First-principles data

Calculations on Pb substituting for Bi in RhPdBi4 (P4/mmm) (1 in 16) with r2SCAN+rVV10+SOC (remark: doubtful: it includes the strain energy of another functional's geometry) yield a ΔE_sub of 0.14 eV.

Calculations on Sn replacing Pd (Sn(Pd)) in 1T-palladium diselenide (substitution level 1/9) with r2SCAN+rVV10 yield a ΔE_sub of 0.01 eV.

With r2SCAN meta-GGA, we obtain for Zr replacing Ta (Zr(Ta)) (next to 12 Co, 3 Ta and 1 Ti) in Co8 Nb1 Ta2 Ti1 (#8) (substitution level 1/6) a unit-cell parameter a of 8.279 angstrom, a unit-cell parameter b of 4.780 angstrom, a unit-cell edge length c of 8.262 angstrom, an average distance from the dopant site to its 16 nearest neighbors of 2.862 angstrom and a change in cell volume per atom of 0.682 %.

Calculations on O1 Pr1 Sb1 Zn1 (#129) with r2SCAN meta-GGA (remark: doubtful: the cell isn't fully relaxed) yield a cell volume per atom of 21.1 Å³ per atom.

With r2SCAN meta-GGA, we obtain for Zn replacing Ga (Zn(Ga)) in Al1 Ca1 Ga1 S4 (#15) (substitution level 1/6) a ΔE_sub of 1.21 eV.

Calculations on Sb replacing Cu (Sb(Cu)) in Cu3 Sn1 (#194) (substitution level 1/18) with r2SCAN meta-GGA yield a unit-cell parameter a of 5.720 angstrom, a unit-cell edge length c of 4.215 angstrom, an average distance from the dopant site to its 12 nearest neighbors of 2.870 angstrom and a change in cell volume per atom of 6.627 %.

With r2SCAN meta-GGA, we obtain for a neutral Ir self-interstitial (Ir(i)) in Ir3 La7 (#186) (periodic cell with 40 atoms) a density of states within about 0.4 eV of the Fermi energy of 0.968 states/eV per atom.

With vdW-DF3-opt2, we obtain for a (100) slab of molybdenum monoboride (roughly 8 angstroms thick) a WF of 4.69 eV.

Calculations on a neutral S vacancy (site 2 of 3) in Mo3S3Se2Te (P1) (36-atom cell) with HISS yield a calculated maximum gap around the Fermi energy of 0.971 eV and a calculated gap between the highest occupied and lowest unoccupied levels of 0.971 eV.

Calculations on a neutral H interstitial in AgGeTaO5 (C2/c) (32-atom cell, from the pure elements) with r2SCAN+rVV10 yield a formation energy E_f of 1.53 eV.

Calculations on Ga replacing Si (Ga(Si)) (10-fold site) in Si3 Y5 (#69) (substitution level 1/12) with r2SCAN meta-GGA yield a density of states within about 0.4 eV of the Fermi energy of 0.973 states/eV per atom.

With r2SCAN meta-GGA, we obtain for a 2D sheet of Cd2 H2 O3 (#164) (1 monolayer) a calculated direct gap Eg,dir of 1.542 eV.

With r2SCAN meta-GGA, we obtain for C replacing N (C(N)) (next to 4 Sc and 2 Y) in ordered YSc2.5Al0.5N4 (#12) (substitution level 1/16) a calculated maximum gap around the Fermi energy of 0.213 eV and a calculated gap between the highest occupied and lowest unoccupied levels of 0.213 eV.

With HSEsol, we obtain for Pt replacing Ag (Pt(Ag)) (6-fold site) in Ag5 Y1 (#216) (substitution level 1/20) a density of states within about 0.4 eV of the Fermi energy of 0.409 states/eV per atom.

Calculations on a neutral Te antisite on the Zn site (Te(Zn)) (site 2 of 5) in ordered ZnS0.6Te0.4 (#8) (relative to the pure elements, supercell of 30 atoms) with GAM (remark: doubtful: it includes the strain energy of another functional's geometry) yield a formation energy E_f of 3.33 eV.

Calculations on a (001) slab of Ag3 Au4 La2 (film thickness ~7 Å, plane indexed on the ordered lattice, Zn replacing the outermost Au atoms) with r2SCAN meta-GGA yield a density of states within about 0.2 eV of the Fermi energy of 0.889 states/eV per atom.

Calculations on ordered GaP0.6As0.4 (#5) with r2SCAN meta-GGA yield a minimum nearest-neighbour distance of 2.362 angstrom.

Calculations on a neutral Sn antisite on the Ga site (Sn(Ga)) in Ca3 Ga3 Pt1 Sn2 (#157) (relative to the pure elements, supercell of 27 atoms) with r2SCAN meta-GGA yield a formation energy E_f of -0.04 eV.

With HSE06+D3(BJ), we obtain for P replacing Se (P(Se)) (site 3 of 7) in ordered Ga0.625Al0.375Se0.875S0.125 (#156) (dopant: P, 3.57%) a calculated maximum gap around the Fermi energy of 0.613 eV, a calculated gap between the highest occupied and lowest unoccupied levels of 0.590 eV, a net spin magnetization integrated over the cell of 1 Bohr magnetons and a max. atomic spin moment ms of 0.254 Bohr magnetons.

With r2SCAN meta-GGA, we obtain for ordered MgIn0.8Al0.2(110) (#123) (6.8 Å thick film) a mean distance to the closest neighbouring atom of 3.031 angstrom, a film thickness (nucleus to nucleus) of 4.835 angstrom and a minimum nearest-neighbour distance of 2.775 angstrom.

With HSE06 hybrid DFT, we obtain for Au1 In8 Ni3 (#72) a formation energy from the elements of -0.17 eV per atom.

Calculations on half-Heusler MgCuSb(110) (10.9 Å thick film) with r2SCAN meta-GGA yield a calculated energy band gap of 0.00 eV.

With HSE06 hybrid DFT, we obtain for a neutral N self-interstitial (N(i)) in ordered Hf0.125Ti0.875N (#65) (periodic cell with 32 atoms) a density of states within about 0.4 eV of the Fermi energy of 0.299 states/eV per atom.

Calculations on a 2D sheet of Br2 Se1 Sr2 (#166) (2 monolayers) with PBEsol+D3(BJ)+SOC yield an ionization potential (IP) of 6.56 eV.